First-principles data

| crystal | space group | functional | result |
|---|---|---|---|
| CsAlS₂ | C2/c | DFT-HSE06 | computed band gap 4.53 eV |
| TaSiAs | P4/nmm | DFT-r2SCAN | formation energy -0.55 eV per atom |